Computed values

We ran PBEsol on HSE06 geometries on C on O's site next to Mg on Hf's site in HfO2 [Pca21] (charge +1, spin 1/2, on the O site with 3 Hf at a mean 2.10 Å, about C1 symmetry, nucleus: Hf with 6 O at 2.10 to 2.26 Å and 1 C at 2.26 Å, 2.26 Å from the atom with the most spin) (remark: the electron may be partly the host's own; the isotropic part lacks core polarization) and found that its A_iso(¹⁷⁷Hf) is -5.11 MHz and its ¹⁷⁷Hf dipolar HFC A_dip (A∥ = A_iso + 2A_dip) is 4.81 MHz.
When the complex formed by a substitutional Mg impurity at the Si site and Li at an interstitial site in quartz (silica) [P3221] (most stable configuration of each charge state) is calculated with DD-r²SCAN (remark: the spin is unsure; the supercell may bias an open shell's anisotropy; not checked against measurements), the change in formation energy per unit tensile biaxial strain in the (001) plane for charge state +1 with the Fermi level at the valence band maximum is -89 meV/%, the minimum ∂E_form/∂ε over orientations, uniaxial tension along [100] with lateral relaxation, charge state +1, Fermi level at Ev is -60 meV/% and the maximum strain derivative of the defect formation energy over orientations, uniaxial tension along [100], charge state +1, Fermi level at the VBM is 7 meV/%.